DFT results

PaCI [Pmmn] by DFT-HSE06 => computed energy band gap 2.1 eV
Ce2Mg3Co2 [Cmmm, #65] by DFT-r2SCAN => computed energy band gap 0.0 eV
NaIO4 [P21/c] by DFT-HSE06 => computed energy band gap 3.0 eV
ScF3 [P6/mmm, #191] by DFT-HSE06 => computed energy band gap 8.8 eV